Simulation summary

When CH2C(O)O* + O* -> CHC(O)O* + OH* on Ru (10-11) is calculated with optB88-vdW//rev-vdW-DF2 (remark: the same calculation in rev-vdW-DF2 missed its lab check), the E_act vs. separately adsorbed reactants is 1.64 eV.
We ran hybrid DFT (HSE06) on the point defect B_i in beta-silicon nitride (μ_i = μ_i(pure element) for every species) (remark: a lower state may be missing; not checked against measurements) and found that its defect formation energy of the +3 charge state for E_F at the valence band edge is -0.37 eV, its defect formation energy of the +2 charge state for E_F at the valence band edge is 0.72 eV and its defect formation energy of the -3 charge state for E_F at the valence band edge is 18.13 eV.
When butyl(dimethylamino)dimethylsilane adsorbed on bare Mo(110) (1.12 nm² cell) is calculated with rev-vdW-DF2//r2SCAN+rVV10 (remark: this method missed its lab check on desorption; crowded by its periodic images), the molecular adsorption energy, E(surface + molecule) − E(surface) − E(molecule) is -1.40 eV.
We ran DFT (PBEsol) on Al0.75Sc0.25N (wurtzite), Ga content 8.33% of cation sites ((0001) growth plane, -1% biaxial strain, disorder represented by a single quasi-random Al32Sc12Ga4N48 supercell) (remark: not checked against measurements) and found that its open-circuit LA velocity along c, v_L^D is 8.97 km/s.